When a Ga atom (with a share of the trapped electrons; neighbours O at 1.85, 1.86 and 1.93 Å; nearest metal Zn at 2.50 Å; 2.21 Å from the defect) at interstitial H (charge -1; as a hydroxyl; nearest metals Ga at 2.2 Å, Zn at 2.3 Å, Ga at 2.7 Å, Ga at 2.7 Å and In at 3.0 Å) in amorphous form of InGaZnO₄ is calculated with r2SCAN (remark: not checked against measurements; a learned potential made the glass; metals trap two of the electrons, and in HSE06 such forms are almost never as stable as charge +1; without the cell's charged background, about 0.2 eV higher per unit of positive charge; with the core hole its sign may differ), the Ga 1s binding energy shift in the initial-state approximation, relative to the Ga mean in the pristine film is 0.11 eV and the Ga 1s binding energy shift in the initial-state approximation, relative to the same atom without the defect is 0.01 eV.